First-principles data

We ran PET-OMat-S (machine-learned potential) on Zn2N [P42/mnm] and found that its bulk modulus is 99 GPa.

We ran MACE-MPA-0 (machine-learned potential) on CrCo7 [P-6m2, #187] and found that its bulk modulus is 201 GPa.

When VPd4Si5 [P3m1] is calculated with MACE-MPA-0 (machine-learned potential), the bulk modulus is 131 GPa.

We ran MACE-MPA-0 (machine-learned potential) on Li5IrO4 [C2/m, #12] and found that its bulk modulus is 71 GPa.

We ran PBEsol on Eu2ZnH6 [P-3m1, #164] and found that its bulk modulus is 64 GPa.

We ran SevenNet-0+D3(BJ) (machine-learned potential) on Ga6AlP6As [R3m, #160] and found that its bulk modulus is 78 GPa.

When Ta2NbRe4 [C2/m, #12] is calculated with MACE-MPA-0 (machine-learned potential), the bulk modulus is 330 GPa.

When Ga5SeS4 [Immm, #71] is calculated with PET-OMAD-S (machine-learned potential), the bulk modulus is 68 GPa.

When Cs2MgSnTe4 [I-42m, #121] is calculated with PET-MAD-S 1.6 (machine-learned potential), the bulk modulus is 17 GPa.

When MnB2SiO6 [R-3, #148] is calculated with PET-OMat-S (machine-learned potential), the bulk modulus is 158 GPa.

When Sc4FeZn3 [P4/mmm, #123] is calculated with r2SCAN, the bulk modulus is 91 GPa.

When Pt3AgIn2 [P4/mmm] is calculated with PET-OMAD-S (machine-learned potential), the bulk modulus is 161 GPa.

When Mo2Sb3 [R-3c, #167] is calculated with MACE-MPA-0 (machine-learned potential), the bulk modulus is 97 GPa.

When Ce2AgAuSn2 [P3m1] is calculated with MACE-MPA-0 (machine-learned potential), the bulk modulus is 66 GPa.

We ran PBEsol on Y6Ga3O2 [I4/mmm, #139] and found that its bulk modulus is 79 GPa.

We ran MACE-MPA-0 (machine-learned potential) on NbCo4Mo [C2/m, #12] and found that its bulk modulus is 195 GPa.